Computed values

Cl5H6SeSi2Ta [Cmc21] by HSE06+D3 → calculated band gap 3.65 eV
ZnPbH6 [R-3m] by DFT-r2SCAN → calculated band gap 0.00 eV
monoclinic HfO2 [P21/c] by mBJ → calculated band gap 5.71 eV [measured: band gap = 5.7 eV (monoclinic)]
CF4 [Cmc21] by mTASK → calculated band gap 14.16 eV